DFT results

When a random distribution of silicon vacancies in LuSi (Cmcm, no. 63) (12% of Si sites, equivalent to 6.2 per 100 total lattice sites) is calculated with DFT-PBEsol, the minimum Si–Si nearest-neighbor distance is 2.41 Å, the d_min(Si–Lu) is 2.79 Å and the minimum Lu–Lu nearest-neighbor distance is 3.29 Å.